Crystal & Symmetry & System & Theory & Calculated E$_{gap}$ [eV] \\
\hline
Ga2AlP3 & I-4m2 & -0.8% biaxial strain in the (001) plane & GW (G0W0 from PBEsol) & 2.23 \\
Li2SeO & P63mc & - & hybrid DFT (HSE06) & 0.00 \\
trigonal ordered Hg$_{0.5}$Mg$_{0.5}$S & P3m1, trigonal & -2% [0001] uniaxial strain & PBE0@PBE & 2.37 \\
InGa2PAs2 & Imm2 & - & DFT (LDA) & 0.26 \\